{"compound": "KPbRhCl6 (potassium lead rhodium chloride)", "space_group": "P-31c, #163", "method": "r2SCAN+rVV10", "mean Bader charge (K) [e]": 0.87, "mean Bader charge (Pb) [e]": 1.34, "mean Bader charge (Rh) [e]": 1.05, "mean Bader charge (Cl) [e]": -0.54}
{"compound": "Zr2AuP (zirconium gold phosphide)", "space_group": "R-3m, #166", "method": "DFT (r2SCAN)", "mean Bader charge (Zr) [e]": 1.69, "mean Bader charge (Au) [e]": -1.52, "mean Bader charge (P) [e]": -1.87}
{"compound": "Cs3AsO3", "space_group": "P2_13, #198", "method": "r2SCAN+rVV10", "electrons per atom (filled shells, Cs 5p)": 5.9, "band centre from the valence band top (filled shells, Cs 5p) [eV]": -8.15, "electrons per atom (filled shells, As 4s)": 1.1, "band centre from the valence band top (filled shells, As 4s) [eV]": -7.08, "electrons per atom (filled shells, As 4p)": 1.9, "band centre from the valence band top (filled shells, As 4p) [eV]": -3.32}
{"compound": "C11H9Cl2N3O5", "space_group": "P-1, #2", "method": "r2SCAN+rVV10", "hole mass (at 15° from [101]) [m_e]": 32}
{"compound": "Sr-Cu-Ga compound SrCu9Ga4", "space_group": "I4/mcm, #140", "method": "DFT (r2SCAN)", "reflectance (450 nm) [%]": 61, "reflectance (550 nm) [%]": 60, "reflectance (633 nm) [%]": 57, "reflectance (650 nm) [%]": 59}
{"compound": "NiSb2F8", "space_group": "C2/c, #15", "method": "r2SCAN+U", "shear modulus [GPa]": 8.7, "Young's modulus [GPa]": 22.0, "Poisson ratio": 0.27, "density [g/cm³]": 3.98, "hydrostatic bulk modulus [GPa]": 14.3, "universal anisotropy index": 4.2}
{"compound": "BaCu3Te3 (barium copper telluride)", "space_group": "P6_3/m, #176", "method": "r2SCAN+rVV10", "reflectance (450 nm) [%]": 31, "reflectance (550 nm) [%]": 24, "reflectance (633 nm) [%]": 19, "reflectance (650 nm) [%]": 17}
{"compound": "Fr3MoS4 (francium molybdenum sulfide)", "space_group": "Pmmn, #59", "method": "r2SCAN+rVV10", "resistivity times mean free path along worst axis [×10⁻¹⁶ Ω m²]": 438, "spin polarisation of current [%]": 100}
{"compound": "Na3NpZr2N6 (sodium neptunium zirconium nitride)", "space_group": "C2/m, #12", "method": "DFT (r2SCAN)", "distance to the next valence band [eV]": 0.43}
{"compound": "K4Pa3NbO12 (potassium protactinium niobium oxide)", "space_group": "Im-3m, #229", "method": "DFT (r2SCAN)", "volume [Å³ per atom]": 15.6}
{"compound": "Sr3ScAs3 (strontium scandium arsenide)", "space_group": "Cmce, #64", "method": "r2SCAN+rVV10", "mean Bader charge (Sr) [e]": 1.43, "mean Bader charge (Sc) [e]": 1.54, "mean Bader charge (As) [e]": -1.94}
{"compound": "AuGeP2", "space_group": "I-42d, #122", "method": "DFT (r2SCAN)", "mean Bader charge (Au) [e]": -0.16, "mean Bader charge (Ge) [e]": 0.70, "mean Bader charge (P) [e]": -0.27}
{"compound": "Ag2MgF4 (silver magnesium fluoride)", "space_group": "I4/mmm, #139", "method": "DFT (r2SCAN)", "shear modulus [GPa]": 13.0, "Young's modulus [GPa]": 37.1, "Poisson ratio": 0.42, "density [g/cm³]": 5.70, "hydrostatic bulk modulus [GPa]": 80.2, "universal anisotropy index": 19}
{"compound": "Sc(TeO3)F", "space_group": "Pnna, #52", "method": "r2SCAN + spin-orbit coupling", "r2SCAN gap with the coupling [eV]": 3.72}
{"compound": "KAmHP3O10", "space_group": "P-1, #2", "method": "DFT (r2SCAN)", "electrons per atom (filled shells, K 3p)": 6.0, "band centre from the valence band top (filled shells, K 3p) [eV]": -12.87, "electrons per atom (filled shells, Am 6d)": 1.1, "band centre from the valence band top (filled shells, Am 6d) [eV]": -5.36, "electrons per atom (filled shells, Am 5f)": 6.2, "band centre from the valence band top (filled shells, Am 5f) [eV]": -0.44}
{"compound": "K2MnVBr6 (potassium manganese vanadium bromide)", "space_group": "P2_1/c, #14", "method": "r2SCAN+U+rVV10", "mean electron mass [electron masses]": 1.10}